First-principles data

According to rev-vdW-DF2, interstitial boron just below the silicon-terminated (011) surface of PtSi (axes b < a < c, 1.3 B atoms/nm², most stable site up to 2.37 Å deep) (remark: this method missed its lab check on pure metals; a host atom moved far off its site; reference state: metastable, as a structure with a displaced host atom lies lower) has an energy relative to adsorbed B of 0.48 eV.